compound & symmetry & functional & remark & net magnetic moment [μB/atom] \\
\hline
praseodymium cuprate & I4/mmm & revTPSS & - & 0.5 \\
Cr2FH & P-4m2 & r2SCAN meta-GGA & not the ground state & 1.6 \\